DFT results

r²SCAN gives CuMg2(PO4)2 (P-1, No. 2) a bulk over shear modulus of 1.84, a longitudinal sound speed of 6.75 km/s, a transverse sound speed of 3.79 km/s, a mean sound speed of 4.21 km/s, a Debye temperature of 563 K and a minimum lattice thermal conductivity of 1.6 W/(m K).